Computed values

- 4H-SiC(11-20), otherwise H-terminated, reaction PH3(g) → PH2* + H* (dissociative adsorption; PH2 goes to the Si atom and H to the C atom) at two bonded surface atoms (bare Si and bare C), 1.07 nm² cell: transition-state theory on RPBE//r²SCAN+rVV10 (remark: r2SCAN+rVV10 missed its lab check on barriers) log10(rate/s⁻¹) per free site from the gas at 1 Torr, 1100 °C 1.5, log10(rate/s⁻¹) per free site from the gas at 1 Torr, 1350 °C 1.8, log10(rate/s⁻¹) per free site from the gas at 1 Torr, 1600 °C 2.0